Calculated properties

crystal; space group; case; method; remark; result
Se; P3121; -0.8% biaxial strain in the (0001) plane; r²SCAN+D3(BJ); doubtful: it relaxed to a cell whose proportions differ from the given one's by over 8%; "strain energy 0.374 meV/atom; mean in-plane stress σ_∥ (positive = tensile) -0.171 GPa"
IrCo2NiAl4; Pmmm; -2.25% biaxial strain in the (001) plane, other dimensions held; MACE-MPA-0 (machine-learned potential); -; "strain energy 18.69 meV/atom; mean in-plane stress σ_∥ (positive = tensile) -11.57 GPa"
ZnLa4HgSe8; I-4; +2% biaxial strain in the (001) plane, other dimensions held; PET-OMat-S (machine-learned potential); -; "strain energy 7.388 meV/atom; mean in-plane stress σ_∥ (positive = tensile) 1.759 GPa"
Nb₂VN₃; Cm, monoclinic; under uniaxial strain of +1% in the [001] direction; CHGNet 0.3.0 (machine-learned potential); -; "strain energy 0.449 meV/atom; longitudinal stress in uniaxial tension (+) or compression (−) 1.321 GPa"
PdAu; R-3m; +2.25% biaxial strain in the (10-10) plane; PET-MAD-S 1.6 (machine-learned potential); -; "strain energy 6.900 meV/atom; mean in-plane stress σ_∥ (positive = tensile) 3.101 GPa"
RhCo3; Pmm2; +3% uniaxial strain along [001], other dimensions held; MACE-MPA-0 (machine-learned potential); -; "strain energy 10.14 meV/atom; longitudinal stress in uniaxial tension (+) or compression (−) 8.667 GPa"
InGa3O6; Cm; -2.4% biaxial strain in the (100) plane, other dimensions held; GGA-PBEsol; -; "strain energy 5.537 meV/atom; mean in-plane stress σ_∥ (positive = tensile) -1.788 GPa"
Mg₇SiN₆; Ibam, orthorhombic; (001)-plane biaxial strain: -0.8%; MACE-MPA-0+D3(BJ) (machine-learned potential); -; "strain energy 1.088 meV/atom; mean in-plane stress σ_∥ (positive = tensile) -1.973 GPa"